First-principles data

HSE06 on r²SCAN geometries run on 4H-SiC (P63mc) with Ga on 2.78% of the C sites (1.3×10²¹ cm⁻³), periodic array of neutral dopants, site beside 4 Si (hexagonal), at the undoped r2SCAN lattice, site symmetry 3m, no spin-orbit coupling (remark: not checked against measurements; another form is close in energy, and other methods may prefer it; the valence band edge is ill-defined) finished: computed mean energy of the lowest minority-spin impurity band in the gap (above the valence band edge) = 0.72 eV, computed bottom of the lowest minority-spin impurity band in the gap (above the valence band edge) = 0.64 eV, computed top of the lowest minority-spin impurity band in the gap (above the valence band edge) = 0.75 eV, filling fraction of the lowest-lying minority-spin impurity band within the gap = 100 %, share on Ga of the lowest minority-spin impurity band in the gap = 31 %, weight of the lowest minority-spin in-gap impurity band on the atoms neighboring Ga = 27 %
r2SCAN run on heavily Ga-doped 4H-SiC (P6_3mc) with 6.25% substitution on the C sublattice (3.0×10²¹ cm⁻³), r2SCAN cell dimensions of the dopant-free crystal, periodic neutral dopants, h site 4-fold coordinated by Si, local point group 3m, spin-orbit effects excluded (remark: not checked against measurements; another form is close in energy, and other methods may prefer it; the valence band edge is ill-defined) finished: computed mean energy of the lowest minority-spin impurity band in the gap (above the valence band edge) = 0.060 eV, computed bottom of the lowest minority-spin impurity band in the gap (above the valence band edge) = -0.69 eV, computed top of the lowest minority-spin impurity band in the gap (above the valence band edge) = 0.72 eV, filling fraction of the lowest-lying minority-spin impurity band within the gap = 100 %, share on Ga of the lowest minority-spin impurity band in the gap = 29 %, weight of the lowest minority-spin in-gap impurity band on the atoms neighboring Ga = 30 %